DFT results

SrPt3Si2 [P6/mmm]
functional: DFT (r2SCAN)
formation enthalpy: -0.89 eV atom⁻¹

Tl2CuPS2 [I-4m2]
functional: PET-OMat-S (machine-learned potential)
formation enthalpy: -0.07 eV atom⁻¹